Calculated properties

formula	symmetry	system	theory	remark	result
monoclinic Tl2ReBr6	#12	Te_Br (site 1 of 2), 1/24 substitution	HSE	not the ground state; doubtful	calculated maximum bandgap in the neighbourhood of the Fermi energy 0.582 eV; calculated E_gap (HOMO-LUMO) 0.582 eV; net magnetic moment of the simulation cell (spin only) 9 Bohr magnetons; highest spin magnetic moment among all atomic sites 2.588 Bohr magnetons
rhombohedral ScBiO3	#148	neutral Va_Sc, periodic cell with 30 atoms	DD-RSH-CAM	doubtful	calculated maximum bandgap in the neighbourhood of the Fermi energy 1.768 eV
rhombohedral barium hafnium sulfide	#167	-	LDA	-	calculated maximum bandgap in the neighbourhood of the Fermi energy 1.037 eV; calculated E_gap (HOMO-LUMO) 1.037 eV
Tl2CuAsO4	P21	neutral Tl vacancy (3-fold site), 32-atom cell	HSE	-	calculated maximum bandgap in the neighbourhood of the Fermi energy 2.165 eV; calculated E_gap (HOMO-LUMO) 0.609 eV; net magnetic moment of the simulation cell (spin only) 1 Bohr magnetons; highest spin magnetic moment among all atomic sites 0.411 Bohr magnetons